Computed values

a-HfO2 with a surface OH coverage of 6.7 per nm², reaction O-H* + HfCp(NMe2)3 → O-Hf(C5H5)(NMe2)2* + HNMe2 (HfCp(NMe2)3 = (cyclopentadienyl)tris(dimethylamido)hafnium) at a full inhibitor layer of trimethoxy(propyl)silane (bound by Si(nPr)(OMe)3 + H* → SiC5H13O2* + CH4O; 2.5 per nm²), less one molecule per cell,, at a gas pressure of 10 Pa, in a 1.19 nm² simulation cell by transition-state theory on optB88-vdW//r²SCAN+rVV10 (remark: not checked against measurements; one patch of a glass that a learned potential made; with estimated vibrations) -> Arrhenius activation energy of the surface reaction starting from the adsorbed state at 250 °C 1.50 eV, log10 of the rate constant from the adsorbed state in s⁻¹ at 250 °C -4.5, base-10 logarithm of the reverse rate coefficient in s⁻¹ at 250 °C 8.9, log10 of the reaction probability per surface collision at 250 °C -11.9
bare W(110) slab, reaction Zr(NMe2)4 → C8H23N4Zr* + H* (by C-H scission; Zr(NMe2)4 = tetrakis(dimethylamido)zirconium) at a full inhibitor layer of bis(dimethylamino)dimethylsilane (bound by SiMe2(NMe2)2 → SiC4H12N* + C2H6N*; 1.3 per nm²), less one molecule per cell,, at a gas pressure of 10 Pa, in a 1.48 nm² simulation cell by transition-state theory on optB88-vdW//r²SCAN+rVV10 (remark: not checked against measurements; its electronic state is in doubt; with estimated vibrations) -> Arrhenius activation energy of the surface reaction starting from the adsorbed state at 250 °C 0.42 eV, log10 of the rate constant from the adsorbed state in s⁻¹ at 250 °C 9.1, base-10 logarithm of the reverse rate coefficient in s⁻¹ at 250 °C 4.8, log10 of the reaction probability per surface collision at 250 °C 0.0
amorphous SiO2 with a methylated surface, used as a model of SiOCH, having 2.8 Si-CH3 and 1.4 OH per square nanometer, reaction O-H* + TiCl4 → O-TiCl3* + HCl, at a gas pressure of 10 Pa, in a 1.45 nm² simulation cell by transition-state theory on optB88-vdW//r²SCAN+rVV10 (remark: r2SCAN+rVV10 missed its lab check on sticking probabilities; one patch of a glass that a learned potential made; the slab may have a lower form) -> Arrhenius activation energy of the surface reaction starting from the adsorbed state at 250 °C 0.41 eV, log10 of the rate constant from the adsorbed state in s⁻¹ at 250 °C 8.7, base-10 logarithm of the reverse rate coefficient in s⁻¹ at 250 °C 6.2, log10 of the reaction probability per surface collision at 250 °C -2.9
a-Si3N4 slab terminated by NH2 (4.3 nm⁻²) and NH (4.3 nm⁻²), reaction N-H* + EtI → N-C2H5* + HI (EtI = iodoethane), at a gas pressure of 10 Pa, in a 1.16 nm² simulation cell by transition-state theory on ωB97M-V//r²SCAN+rVV10 (remark: r2SCAN+rVV10 missed its lab check on sticking probabilities; its edge-sharing tetrahedra may be unusually reactive; one patch of a glass that a learned potential made; the slab has a lower form) -> Arrhenius activation energy of the surface reaction starting from the adsorbed state at 250 °C 1.48 eV, log10 of the rate constant from the adsorbed state in s⁻¹ at 250 °C -1.5, log10 of the reaction probability per surface collision at 250 °C -13.0
bare Ru(0001) slab, reaction Ru(chd)(CO)3 → Ru(chd)(CO)2* + CO* (Ru(chd)(CO)3 = tricarbonyl(1,3-cyclohexadiene)ruthenium), at a gas pressure of 10 Pa, in a 1.01 nm² simulation cell by transition-state theory on rev-vdW-DF2//r²SCAN+rVV10 (remark: this method missed its lab check on sticking probabilities) -> Arrhenius activation energy of the surface reaction starting from the adsorbed state at 250 °C 0.15 eV, log10 of the rate constant from the adsorbed state in s⁻¹ at 250 °C 11.6, base-10 logarithm of the reverse rate coefficient in s⁻¹ at 250 °C 4.8, log10 of the reaction probability per surface collision at 250 °C 0.0
a-Al2O3 with a surface OH coverage of 7.2 per nm², reaction [C2H3O2]* + Ru(tmm)(CO)3 → [C2H3O2]Ru(tmm)(CO)2* + CO (Ru(tmm)(CO)3 = tricarbonyl(trimethylenemethane)ruthenium) at a full inhibitor layer of acetic acid (bound by AcOH + OH* → C2H3O2* + H2O; 5.4 per nm²), at a gas pressure of 10 Pa, in a 1.11 nm² simulation cell by transition-state theory on r²SCAN+rVV10 (remark: not checked against measurements; an unconfirmed saddle; one patch of a glass that a learned potential made; the reference layer relaxed to a lower form; the slab has a lower form; with estimated vibrations) -> Arrhenius activation energy of the surface reaction starting from the adsorbed state at 250 °C 1.69 eV, log10(ν / s⁻¹) of the reaction out of the adsorbed state at 250 °C 12.0, log10 of the rate constant from the adsorbed state in s⁻¹ at 250 °C -4.3, base-10 logarithm of the reverse rate coefficient in s⁻¹ at 250 °C 6.2, log10 of the reaction probability per surface collision at 250 °C -17.6